DFT results

We ran transition-state theory on HSE06-D3(BJ)//r2SCAN+rVV10 with a ωB97M-V cluster correction on the reaction CH3* + H* → CH4(g) (recombinative desorption) at two bonded surface atoms (Si-CH3 and Si-H) on H/Si(110) surface, H-covered everywhere but the reaction site (cell cross-section 1.25 nm² parallel to the surface) (remark: r2SCAN+rVV10 missed its lab check on barriers) and found that its log10(k/s⁻¹) from the start of the reaction path at 400 °C is -10.6, its log10(k/s⁻¹) from the start of the reaction path at 600 °C is -5.1, its log10(k/s⁻¹) from the start of the reaction path at 800 °C is -1.6 and its log10(k/s⁻¹) from the start of the reaction path at 1000 °C is 0.8.